Simulation summary

Task: estimate the hybrid DFT (HSE06) result for the (100) surface of WMoCr [P4/nmm] (6.1 Å film).
Answer: workfunction 3.7 eV

Task: estimate the DFT-PBEsol result for the AuInMg(110) surface [F$\bar{4}$3m, no. 216] (slab thickness = 6.8 Å).
Answer: workfunction 4.1 eV

Task: estimate the vdW-DF3-opt2 result for a (001) film of TiPd2 (about 9 Å thick, with Au for the outermost Pd).
Answer: workfunction 5.3 eV

Task: estimate the DFT (r2SCAN) result for the B$_{2}$CaIr$_{2}$(010) surface [Fddd, no. 70] (slab thickness = 4.6 Å).
Answer: workfunction 4.3 eV

Task: estimate the MGGAC result for the Au$_{2}$Y$_{3}$Zn(110) surface [P4/mmm, no. 123] (slab thickness = 5.0 Å).
Answer: workfunction 3.5 eV

Task: estimate the DFT-PBEsol result for an iodine-for-sulfur substitution (site 2 of 2) in a sheet of MoS$_{4}$Te$_{4}$W$_{3}$ (1 out of 12) (remark: doubtful).
Answer: workfunction 3.9 eV

Q: What does DFT (r2SCAN) give for the BaCa$_{4}$Sr$_{2}$(11$\bar{2}$0) surface [P3m1, no. 156] (slab thickness = 4.0 Å)?
A: The workfunction is 2.6 eV.

Q: What does DFT (r2SCAN) give for the BaPt$_{2}$Sb$_{2}$(110) surface [C2/m, no. 12] (slab thickness = 14.3 Å)?
A: The workfunction is 3.8 eV.

Task: estimate the hybrid DFT (HSE06) result for the Cr$_{6}$Ti$_{7}$(10$\bar{1}$1) surface [R$\bar{3}$m, no. 166] (slab thickness = 4.1 Å).
Answer: workfunction 3.4 eV

Task: estimate the SG4 result for the Ba$_{3}$CaSr$_{2}$(100) surface [Cmmm, no. 65] (slab thickness = 16.6 Å).
Answer: workfunction 2.4 eV

Q: What does rSCAN give for the marcasite ferrous disulfide(100) surface (slab thickness = 6.6 Å) (remark: doubtful)?
A: The workfunction is 4.9 eV.

Q: What does hybrid DFT (HSE06) give for the AlGa$_{2}$Hf$_{2}$(100) surface [Fdd2, no. 43] (slab thickness = 7.0 Å)?
A: The workfunction is 4.0 eV.